First-principles data

Calculations on a surface Ti atom (bonded to 8 Si, and to Xe of the adsorbate; 0.1 Å below the adsorbate-free surface's top heavy atom) beside reacted XeF2 (split into Xe (on Ti) and 2 × F (on Ti)) on bare C54-TiSi2(001) (coverage 0.64 per nm²) with RPBE ΔSCF on r2SCAN+rVV10 geometries (remark: its lab check passed, but had no case like this; the thin slab distorts; the surface is metastable, as it has a lower form; its calibration, in a metal, may not carry over; other products may be lower) yield a core-level Ti 2p3/2 binding energy (from the Fermi level, calibrated to one measured line) of 453.71 eV.

Calculations on a surface Ti atom (bonded to 2 O and 3 N, and to N of the adsorbate; 1.1 Å below the adsorbate-free surface's top heavy atom; one of 2 alike) beside intact adsorbed NO on TiN(111), with a full layer of O in the places of the next N, and H on one O in three (coverage 1.08 per nm²) with PBEsol ΔSCF on r2SCAN+rVV10 geometries (remark: its lab check passed, but had no case like this; an idealized termination; its calibration, in a metal, may not carry over; a bond of the surface opens) yield a core-level Ti 2p3/2 binding energy (from the Fermi level, calibrated to one measured line) of 455.04 eV.